crystal  symmetry  system  functional  remark  result
monoclinic ZrO<sub>2</sub>  P2<sub>1</sub>/c, #14  complex formed by the oxygen vacancy and zirconium-site calcium, charge +1, spin 1/2, on the O site with 3 Zr at a mean 2.09 Å, about C1 symmetry, nucleus: Zr with 7 O at 2.03 to 2.27 Å, 2.15 Å from the atom with the most spin  DD-PBE0 on HSE06 geometries  this charge is never the stable one  quadrupole coupling eQVzz/h of ⁹¹Zr -14.0 MHz; net spin on the atom (in its Voronoi cell) -0.012 electrons
ordered Hf<sub>0.5</sub>Zr<sub>0.5</sub>O<sub>2</sub>  Pc, #7  complex formed by the oxygen vacancy and hafnium-site tungsten, polar orthorhombic phase, Hf and Zr in alternate (001) planes, charge +1, spin 1/2, on the O site with 2 Hf and 2 Zr at a mean 2.19 Å, about C1 symmetry, nucleus: Zr with 6 O at 2.03 to 2.34 Å, 3.35 Å from the atom with the most spin  r2SCAN on HSE06 geometries  not checked against measurements; the sign means little, as η is near 1  quadrupole coupling eQVzz/h of ⁹¹Zr -27.6 MHz
zircon (ZrSiO<sub>4</sub>)  -  complex formed by silicon-site phosphorus and oxygen-site nitrogen, charge +1, spin 1/2, about Cs symmetry, nucleus: Zr with 7 O at 2.12 to 2.42 Å and 1 N at 2.33 Å, 2.33 Å from the atom with the most spin  HSE06  -  quadrupole coupling eQVzz/h of ⁹¹Zr -32.3 MHz; field-gradient asymmetry η 0.16; net spin on the atom (in its Voronoi cell) -0.012 electrons; net s spin on the atom (in its PAW sphere) -0.002 electrons; net p spin on the atom (in its PAW sphere) -0.001 electrons; net d spin on the atom (in its PAW sphere) -0.009 electrons
alpha-quartz SiO2  P3221  N on O's site next to Zr on Si's site, charge +2, spin 1/2, about C1 symmetry, nucleus: Zr with 6 O at 1.87 to 2.89 Å and 1 N at 2.17 Å, part of the defect, 2.17 Å from the atom with the most spin  DD-PBE0 on HSE06 geometries  -  quadrupole coupling eQVzz/h of ⁹¹Zr 26.1 MHz; net spin on the atom (in its Voronoi cell) 0.003 electrons